VHI (space group P63/mmc), at 6 GPa by PBE => volume strain ε_V -11.91 %